Simulation summary

formula & symmetry & case & functional & polarization-dependent reflectance difference (555 nm) [points] \\
\hline
SrTm5MgS8 & Immm & - & r2SCAN & 5 \\
ScZr$_6$N$_8$ & #225 & - & r2SCAN & 0 \\
Sr$_{12}$Nd$_4$O$_{15}$ & #229 & - & r2SCAN & 0 \\
NaMo$_3$Te$_3$ & #176 & - & r2SCAN & 15 \\
Ba3GaBi3PF2 & Pma2 & - & r2SCAN & 13 \\
Sc21Zr6N26 & R-3m & - & r2SCAN & 0 \\
SrHf$_2$N$_3$ & #164 & - & r2SCAN & 4 \\
Ca3Sc2S5 & R-3m & - & r2SCAN & 15 \\
K$_2$MgSb & #129 & wavelength: 555, thickness: 200 & PBEsol & 11 \\
In$_7$Se$_2$S$_7$ & #156 & - & r²SCAN+rVV10 & 2 \\
Cu$_5$S$_2$Cl$_3$ & #5 & - & r2SCAN & 4 \\
CuMg2Se6 & P21/c & - & r²SCAN+rVV10 & 10 \\